Calculated properties

We ran r²SCAN+rVV10 on a surface O atom (bonded to H and Si, and to Ti of the adsorbate; 0.1 Å above the adsorbate-free surface's top heavy atom; one of 2 alike) beside intact adsorbed TiF4 on OH-terminated α-cristobalite SiO₂(101) bearing 4.9 single Si–OH groups per square nanometer (coverage 0.61 per nm²) and found that its interatomic distance between bonded O and H atoms is 0.96 Å, its interatomic distance between bonded O and Si atoms is 1.65 Å and its substrate–adsorbate bond distance d(O–Ti) is 2.33 Å. When Cr incorporated on the Hf sublattice in monoclinic hafnia [P2₁/c] (charge 0, spin 1, about C1 symmetry, nucleus: Hf with 7 O at 2.03 to 2.24 Å, 3.09 Å from the atom with the most spin) is calculated with PBEsol on HSE06 geometries (remark: hardly checked against measurements for such a metal; the isotropic part lacks core polarization), the ¹⁷⁷Hf Fermi contact hyperfine interaction is 17.6 MHz and the dipolar ¹⁷⁷Hf hyperfine coupling constant T (A∥ = a_iso + 2T) is 0.83 MHz. We ran HSE06-D3(BJ)//r²SCAN+rVV10 on RuO4 adsorbed on a full inhibitor layer of butanoic acid (bound by nPrCOOH + NH2* → C4H7O2* + NH3; 4.3 per nm²) on amorphous Si3N4 with 4.3 NH2 and 4.3 NH per nm² (1.16 nm² cell) (remark: not checked against measurements; one patch of a glass that a learned potential made; the slab has a lower form) and found that its adsorption energy for molecular (undissociated) adsorption, negative if favourable is -0.54 eV. When a surface Si atom (bonded to 3 Si, and to N of the adsorbate; 0.4 Å below the adsorbate-free surface's top heavy atom; one of 2 alike) beside intact adsorbed Zr(NMe2)4 on clean Si(100)-p(2×2) surface with asymmetric dimers (coverage 0.85 per nm²) is calculated with r²SCAN+rVV10, the smallest bond length d(Si–Si) is 2.34 Å, the longest Si–Si bond length is 2.40 Å and the substrate–adsorbate bond distance d(Si–N) is 1.84 Å. We ran DFT (r2SCAN) on oxygen vacancy in amorphous mixed In–Zn oxide, metal ratio In:Zn = 1:1 (162-atom sample no. 3) (remark: a learned potential made the glass; not checked against measurements) and found that its average relative energy across all O sites, each only locally relaxed, with the most stable configuration found as zero, charge +2 is 1.20 eV and its standard deviation of the site-resolved energy over all O sites for q = +2, each only locally relaxed is 0.66 eV. When an In atom (bonded to 6 O at 2.11 to 2.61 Å) in low-density a-InGaZnO₄ (ρ = 4.75 g/cm³) (defect-free, quenched sample 8) is calculated with DFT (r2SCAN) (remark: such values missed their lab check, which had only other elements; a learned potential made the glass), the indium-115 quadrupolar coupling C_Q is 287 MHz and the EFG asymmetry parameter η is 0.46. When an ordered monolayer of the alcohol C10H5F17O (R-OH → RO* + H*, R = 1H,1H,2H,2H-perfluorodecyl, H* on a surface anion) on clean α-Al₂O₃(0001) surface (2.04 molecules per nm², 2 per cell) is calculated with rev-vdW-DF2 (remark: this kind of calculation missed its lab check; a surface atom has sunk, which raises the work function, and another form may be as low), the z_max(molecules) − z_max(uncoated surface), excluding H atoms is 9.8 Å. We ran r²SCAN + Landauer transport on Co at the Σ13 (431)[-111] symmetric tilt grain boundary in fcc Cu (substituting for Cu, 3.07 solute atoms per nm²) (remark: this method missed its lab check on pure metals' clean boundaries; the functionals differ widely on the added resistance; what a magnetic solute adds depends strongly on the functional; may not be converged) and found that its ΔγGB (specific resistance change from the clean GB) is 0.062 fΩ m², its RA product is 0.203 fΩ m², its mean electron reflectivity is 19.0 % and its G/A (Landauer) is 0.9364 ×10¹⁵ S/m². We ran ωB97M-V//ωB97X-D3(BJ) on the Sn(OH)⁺ + OH dissociation channel of isolated Sn(OH)₂⁺ (remark: not checked against measurements) and found that its dissociation energy (T = 0 K) is 1.29 eV. When Na incorporated on the B sublattice in monoclinic Al₇BN₈ [Cm] (an ordered alloy) is calculated with DFT (r2SCAN) (remark: the spin is unsure), the unpaired-spin count for q = -1 is 1 and the unpaired-spin count for q = -2 is 0.0. When the gas-phase reaction Bi(NEt2)3 → BiH(NEt2)2 + EtN=CHMe is calculated with PBE0-D3(BJ) (remark: not checked against measurements), the reaction enthalpy change, ΔH_rxn (298 K) is 82.7 kJ mol⁻¹ and the ΔS(298 K, 1 bar) for the reaction is 200 J/(mol K). When AlH3(NMe3) adsorbed on Ru(0001), with a full layer of H in fcc hollows (coverage 0.99 per nm², intact) is calculated with r²SCAN+rVV10, the shortest adsorbate–surface Al–Ru distance is 2.59 Å, the shortest adsorbate–surface H–Ru distance is 1.66 Å, the largest change in Al-H bond length on adsorption is 0.184 Å and the largest change in Al-N bond length on adsorption is 0.080 Å. We ran r²SCAN+SOC on SrIrIn2 [Cmcm] (r2SCAN structure, axes a < c < b) and found that its Fermi velocity averaged over the Fermi surface is 5.48 ×10⁵ m/s. When an O vacancy in amorphous In-Ga-Zn oxide (In:Ga:Zn = 1:4:1) (174-atom sample no. 2) is calculated with HISS + transition-state theory with r²SCAN prefactors (remark: a learned potential made the glass; not checked against measurements), the Ea of defect diffusion in charge state +2, 100–400 °C is 1.49 eV and the log10 of the diffusion pre-exponential factor D0 in cm²/s, charge state +2, 100 to 400 °C is -1.5. We ran scalar-relativistic CCSD(T) on the Rh–Rh pair (neutral atoms, isolated) (lowest electronic state found, head-on collision, by centre-of-mass energy) (remark: not checked against measurements) and found that its r_min(E = 3000 eV) is 0.4946 Å. We ran PBEsol + Boltzmann transport with electron-phonon scattering on tetragonal HfAu [P4/nmm] (remark: the same calculation in r2SCAN missed its lab check on Hall coefficients for a constant mean free path) and found that its low-field Hall coefficient R0 for H ∥ a at T = 295 K is 0.214 ×10⁻¹⁰ m³/C, its ordinary weak-field Hall coefficient at 295 K with the field along the c axis (negative for electron-like carriers) is 0.963 ×10⁻¹⁰ m³/C, its ordinary RH at 295 K (low-field limit, directional average, negative if electron-like) is 0.464 ×10⁻¹⁰ m³/C and its 295 K Hall mobility calculated from directional means (phonon scattering only) is 3.1 cm²/Vs. When an Al atom (in AlCl2; bonded to 2 Cl, and to 2 Si of the surface) of reacted AlMeCl2 (split into AlCl2 (on Ni and Si) and CH3 (on Si)) on bare NiSi(010), in the setting Pnma, whose b is the shortest axis (coverage 0.89 per nm²) is calculated with PBEsol ΔSCF on r²SCAN+rVV10 geometries (remark: its lab check passed, but had no case like this; the thin slab distorts; the surface is metastable, as it has a lower form; its calibration, in a metal, may not carry over; other products may be lower), the Al 2p3/2 binding energy (referenced to the Fermi level, calibrated to one measured line) is 73.05 eV. When the reaction O-[C4H12NSi]* + Ru(EtCp)2 → O-Ru(EtCp)* + [C4H12NSi]EtCp (Ru(EtCp)2 = bis(ethylcyclopentadienyl)ruthenium) at a full inhibitor layer of bis(dimethylamino)dimethylsilane (bound by SiMe2(NMe2)2 + H* → SiC4H12N* + C2H7N; 1.4 per nm²), less one molecule per cell, on Cu₂O(100) surface bearing 5.6 bridging OH groups per nm², representing the native oxide of copper (1.43 nm² cell, gas at 10 Pa) is calculated with transition-state theory on HSE06-D3(BJ)//r²SCAN+rVV10 (remark: not checked against measurements; from a constrained structure, not a true saddle; the final products' energy is unknown; with estimated vibrations), the log10 of the net rate per site in s⁻¹ at 150 °C, for this reaction in the absence of competing ones is -47.3, the log10 of the net rate per site in s⁻¹ at 250 °C, for this reaction in the absence of competing ones is -37.0 and the log10 of the net rate per site in s⁻¹ at 350 °C, for this reaction in the absence of competing ones is -31.2. When cubic carbon (C) [Fd3̄m] (under a constant hydrostatic pressure of 4 GPa, in tension along [100], other stresses relaxed, stress and strain counted from the hydrostatic state) is calculated with DFT (r2SCAN), the volume change at 15% tensile strain is 14.0 %, the volume change at 17.5% tensile strain is 16.8 %, the volume change at 20% tensile strain is 19.9 %, the volume change at 22.5% tensile strain is 23.0 %, the volume change at 25% tensile strain is 26.2 % and the volume change at 27.5% tensile strain is 29.6 %. We ran DD-RSH-CAM on H on O's site in HfZrO4 [Cmmm] (on the 4g site with 1 Hf + 2 Zr neighbours at a mean 2.10 Å) and found that its minimum H–Hf interatomic distance in charge state +1 is 2.23 Å, its displacement of H from the lattice site in charge state +1 is 0.01 Å, its minimum H–Zr interatomic distance in charge state 0 is 2.11 Å and its displacement of H from the lattice site in charge state 0 is 0.05 Å. We ran r²SCAN ΔSCF on HSE06 geometries on an O atom (bonded to 2 Ga at 1.93 to 2.00 Å, 1 Zn at 1.97 Å and 1 In at 2.36 Å; 2.4 Å from the defect's centre; 4.7 Å into the amorphous InGa3Zn2O8 from the interface) at an O vacancy (charge 0; 4.1 Å into the amorphous InGa3Zn2O8 from the interface) in a stack of HfO₂ on InGa₃Zn₂O₈ (both amorphous) (remark: atoms' shifts narrowly missed their lab check; one small model of the interface; includes a wider rearrangement of the stack) and found that its core-level shift (CLS) of O 1s from its mean binding energy inside the pristine (defect-free) amorphous InGa₃Zn₂O₈ is 0.37 eV. We ran hybrid DFT (HSE06) on In incorporated on the C sublattice in 4H-silicon carbide [P6₃mc] (on the 2b site with 4 Si neighbours at a mean 1.88 Å) (remark: the host's gap may be too narrow; not checked against measurements) and found that its triple donor level (2+/3+) above Ev is 0.44 eV, its triple donor level (2+/3+) below Ec is 2.70 eV, its double donor level (1+/2+) above Ev is 1.01 eV, its double donor level (1+/2+) below Ec is 2.13 eV, its donor level (0/1+) above Ev is 1.63 eV and its donor level (0/1+) below Ec is 1.51 eV. When thermal ALD of CuAl2 on Al-terminated θ-CuAl2(001) from [Cu(iPr-amd)]2, then Al(CH3)3 (doses: 10 Pa for 2 s then 100 Pa for 10 s, with 5 s purges, iPr-amd: N,N'-diisopropylacetamidinate) is calculated with a mean-field microkinetic model on rev-vdW-DF2 (worse than guessing on published processes) (remark: this model missed its lab check; the precursor already loosens a ligand as it lands; the model has no sink for the precursor's carbon, so any that stays limits growth; saturation is unsure, as dense layers rebuild the surface; the cycles deposit an excess of the co-reactant's metal, with solid AlN favoured; the co-reactant alone keeps depositing its own metal), the net Al gain per ALD cycle at a substrate temperature of 400 °C is 3.6 atoms/nm² and the net Cu gain per ALD cycle at a substrate temperature of 400 °C is 0.0085 atoms/nm². We ran PBE0-D3(BJ)/SMD//B3LYP-D4 on Si-N bond breaking by H2O (H₃PO₄-assisted, aqueous, Si3N4 cluster model Si(NHSiH₃)₂(OH)-NHSiH₃) (3 further explicit waters, etchant at 1 mol/L, associative path) (remark: this method missed its lab check; the vibrations don't confirm a saddle) and found that its Gibbs free energy of the fifth transition state (Si–O bond cleavage) relative to the separated reactants at 25 °C is 51.8 kJ mol⁻¹. We ran optB88-vdW//r²SCAN+rVV10 on the reaction MoCl5 → MoCl4* + Cl* at a full inhibitor layer of butylphosphonic acid (bound by BuPO3H2 → PC4H10O3* + ½ H2; 5.9 per nm²), less one molecule per cell, on bare (110) face of molybdenum (1.54 nm² cell) (remark: not checked against measurements; an unconfirmed saddle; the inhibitors move aside, over an unknown barrier; the reference layer relaxed to a lower form) and found that its TS energy relative to separated reactants is -0.75 eV. When a bilayer of H-MoSTe (Te-Mo-S from the bottom) on WSe2 sliding from AbA BaB to AbA CbC stacking (sites lettered from the bottom, anions in capitals, strained to a common lattice) is calculated with rev-vdW-DF2 (remark: not checked against measurements), the lattice constant is 3.319 Å, the change in the electrostatic potential rise from the vacuum below to the vacuum above is 30.3 mV and the switchable 2D polarization (half the absolute change in out-of-plane dipole moment per unit area) is 0.134 pC/m. When the gas-phase reaction AsH2(NEt2) → AsH2(NHEt) + C2H4 is calculated with transition-state theory on ωB97M(2)//PBE0-D3(BJ) (remark: not checked against measurements), the log10 of the high-pressure-limit unimolecular rate constant k∞ in s⁻¹ at 200 °C is -17.0, the log10 of the high-pressure-limit unimolecular rate constant k∞ in s⁻¹ at 300 °C is -11.6 and the log10 of the high-pressure-limit unimolecular rate constant k∞ in s⁻¹ at 400 °C is -7.9. We ran B2GP-PLYP-D3(BJ)//ωB97X-D3(BJ) on the gas-phase dissociative ionization e⁻ + BEt2 → BEt + C2H5⁺ + 2 e⁻ (remark: not checked against measurements) and found that its minimum energy thermochemically required for the reaction at 0 K is 11.20 eV. When wurtzite AlN with 4.17% B on the cation sublattice ((0001) film at +1% biaxial strain, one quasi-random Al46B2N48 cell, uniform polarization reversal through the layered hexagonal structure) is calculated with r²SCAN+rVV10, the Psp (half the switching charge along c) is 132.5 μC cm⁻², the average anion displacement relative to the cations is 1.139 Å and the path-averaged dynamical charge of the anion is -2.99 e. When the reaction Mo(NMe2)4 → C8H23MoN4* + H* (by C-H scission; Mo(NMe2)4 = tetrakis(dimethylamido)molybdenum) at a full inhibitor layer of butanethiol (bound by BuSH → C4H9* + S* + ½ H2; 2.7 per nm²) on bare (110) face of tungsten (1.48 nm² cell) is calculated with r²SCAN+rVV10, the Bader charge of the reacting W atom at the transition state is 0.31 e, the Bader charge of the reacting C atom at the transition state is 0.54 e and the Bader charge of the reacting H atom at the transition state is -0.29 e. When a single Br-for-Ni substitution 4.2 Å under the mixed Al–Ni termination of NiAl(110) is calculated with rev-vdW-DF2, the h_Br above the clean-surface top atomic plane is -4.04 Å, the off-centre displacement of the bromine atom is 0.11 Å, the shortest Br–Al distance is 2.61 Å, the shortest Br–Ni distance is 2.89 Å, the Bader charge on Br is -1.14 e and the largest shift in a host atom's position is 0.31 Å. We ran a collision-limit estimate on PBE0-D3(BJ) on the gas-phase reaction TaO(NMe2)3 → TaO(NMe2)2 + NMe2 (remark: not checked against measurements) and found that its log₁₀ of the upper-bound high-pressure-limit rate coefficient in s⁻¹ at 200 °C is -20.5, its log₁₀ of the upper-bound high-pressure-limit rate coefficient in s⁻¹ at 300 °C is -13.4 and its log₁₀ of the upper-bound high-pressure-limit rate coefficient in s⁻¹ at 400 °C is -8.5.